First-principles data

r2SCAN+rVV10 predicts that the reaction Hf(py)* + 4 F* → Hf vacancy + HfF4(py)(g) (py = pyridine) at a top Hf atom (originally bonded to 5 F and 1 O) on a-HfO2 with an areal fluorine density of 6.7×10¹⁴ cm⁻² (1.19 nm² supercell) (remark: not checked against measurements; a state may be metastable; one patch of a glass that a learned potential made; the surface is metastable, as it has a lower form) has an energy to desorb the etch product of 4.47 eV.
ωB97M-V//r2SCAN+rVV10 gives the reaction Al(NH3)2* + 3 F* → Al vacancy + AlF3(NH3)2(g) at a top Al atom (originally bonded to 3 F and 3 O) on fluorinated α-Al2O3(0001), θ(F) = 10.2 nm⁻² (surface: rebuilt, cell area: 1.37 nm²) (remark: not checked against measurements; a state may be metastable; the starting site has a lower form; the surface has many rebuilt forms, and lower ones may exist) an energy to desorb the etch product of 5.11 eV.